Simulation summary

At the r2SCAN level, Ca5Zn4 [C2/m] shows a hyperbolic bandwidth of 0.00 eV and an absorptive part ε_2 of the interband dielectric function averaged from 800 to 2500 nm of 36.

At the r2SCAN level, intermetallic Sc₃Au₄Ga₂ [No. 12] shows a hyperbolic bandwidth of 0.00 eV and an absorptive part ε_2 of the interband dielectric function averaged from 800 to 2500 nm of 33.